GePtS₃Se (C2/m, No. 12) by BLYP (remark: doubtful: it includes the strain energy of another functional's geometry) → ΔH_f -0.2 eV atom⁻¹
W2VSi6 (Fmmm) by r2SCAN → ΔH_f -0.3 eV atom⁻¹
InGaAlP₃ (Cm, No. 8) by r2SCAN → ΔH_f -0.5 eV atom⁻¹
La₃Y₃In₃Mg₂Al (Imm2, No. 44) by TM (remark: doubtful: it includes the strain energy of another functional's geometry) → ΔH_f -0.4 eV atom⁻¹